| Formula | Space group | System | Functional | Result |
|---|---|---|---|---|
| BN | P-6m2 | sheet, 3 layers | MS2 | ionization potential 5.87 eV |
| rhombohedral BiSbTe3 | #160 | 2D slab, 2-layer slab | LDA | electron effective mass 0.08 m0 |